Within BLYP, Zr2Co2Pd (Immm) (remark: doubtful: it includes the strain energy of another functional's geometry) is found to have an energy of formation of -0.41 eV/atom.
Within DFT (LDA), Sc3Sb2Te (P-3m1) (remark: doubtful: it includes the strain energy of another functional's geometry) is found to have an energy of formation of -1.13 eV/atom.
AlGaSe3 (Pmm2) (1/1 superlattice) was studied in hybrid DFT (HSE06), where its energy of formation equals -0.84 eV/atom.
Within MS-PBEl, Y4AgAuMg2 (P4/nmm) (2 + 2 superlattice) (remark: doubtful: it includes the strain energy of another functional's geometry) is found to have an energy of formation of -0.34 eV/atom.
YbPdPtPb (P4/mmm) (1/1 superlattice) was studied in hybrid DFT (HSE06) (remark: doubtful: it includes the strain energy of another functional's geometry), where its energy of formation equals -0.52 eV/atom.
Within SevenNet-0 (machine-learned potential), WIr5 (Cmmm) is found to have an energy of formation of -0.20 eV/atom.
ZrCr2Se (Cmcm) was studied in DFT (r2SCAN) (remark: not the ground state; doubtful), where its energy of formation equals -0.01 eV/atom.
Within DFT (LDA), LaScAl2O6 (P4/mmm) (1 + 1 superlattice) (remark: doubtful: it includes the strain energy of another functional's geometry) is found to have an energy of formation of -3.48 eV/atom.
Within r2SCAN-L, PtGaSi (P4/nmm) (remark: doubtful: it includes the strain energy of another functional's geometry) is found to have an energy of formation of -0.44 eV/atom.
Within MS-B86bl, Y2Co3Ru3Ni4 (P6/mmm) (1/1 superlattice) (remark: doubtful: it includes the strain energy of another functional's geometry) is found to have an energy of formation of -0.11 eV/atom.
Within DFT-PBEsol, Cu4Ge2Se3S3 (Pmm2) (1 + 1 superlattice) is found to have an energy of formation of -0.29 eV/atom.
Nb2S3 (P21/m) was studied in DFT (LDA) (remark: doubtful: it includes the strain energy of another functional's geometry), where its energy of formation equals -1.29 eV/atom.
Within SCAN, Rb2SrCaAsP (Pmm2) (1/1 superlattice) is found to have an energy of formation of -0.92 eV/atom.
V2FeRu (Pmma) (4/4 superlattice) was studied in PET-OMat-S (machine-learned potential), where its energy of formation equals -0.17 eV/atom.
Al2SeSBrCl (Pm) (1/1 superlattice) was studied in PET-OMAD-S+D3(BJ) (machine-learned potential), where its energy of formation equals -1.17 eV/atom.
Within hybrid DFT (HSE06), CaIrPtSiGe (Pmm2) (1/1 superlattice) is found to have an energy of formation of -0.94 eV/atom.